DFT results

## hexagonal lead disulfide (P63mc), same cell size and shape as SnS2
MGGAC results
calculated minimum direct band gap: 1.045 eV

## orthorhombic Ga2BN3 (Imm2), P = 10 GPa
GAM results
remark: without LO-TO splitting
highest-frequency Γ mode without LO–TO splitting: 907 cm-1

## trigonal Co8NbW2Ti (P3m1)
DFT-r2SCAN results
crystal density: 10.87 g/cm3
average nearest-neighbor distance: 2.463 angstrom
unit-cell edge length a: 4.736 angstrom
lattice parameter c: 7.707 angstrom
average distance from the Nb site to its 16 nearest neighbors: 2.812 angstrom

## triclinic SrAs2Se3S (P1), P1 atomic arrangement with 36% mixed pairs
SCAN results
remark: doubtful: it includes the strain energy of another functional's geometry
energy difference ΔE with respect to the P1 arrangement having 54% dissimilar-atom pairs: 15.27 meV atom⁻¹

## rhombohedral Cu2Ca2BaSi2 (R-3m)
DFT-PBEsol results
E_form: -0.34 eV per atom

## hexagonal scandium monophosphide (P-6m2), -1.5% axial strain in the [11-20] direction
CHGNet 0.3.0 (machine-learned potential) results
ΔE vs. the undeformed cell: 1.245 meV atom⁻¹
σ (uniaxial, tension positive): -1.316 GPa

## tetragonal ZnSn2PbTe4 (P4mm), P = 6 GPa
DFT-HSE06 results
calculated E_gap: 0.00 eV

## orthorhombic AlCo4Mn3 (Cmmm), Cmmm atomic arrangement with 42% mixed pairs
BEEF-vdW results
remark: doubtful: it includes the strain energy of another functional's geometry
relative energy vs. I4/mmm ordering: 5.945 meV atom⁻¹